DFT results

[r²SCAN] t-phase HfO2 (space group P42/nmc) with 9.38 cation% Y and 9.38 cation% P, stress-free, Hf26Y3P3O64 SQS supercell, one configuration (remark: the same calculation in r2SCAN+rVV10 missed its lab check; the tetragonal cell is distorted, and is tetragonal only on average): energy relative to the monoclinic phase = -48.6 meV per formula unit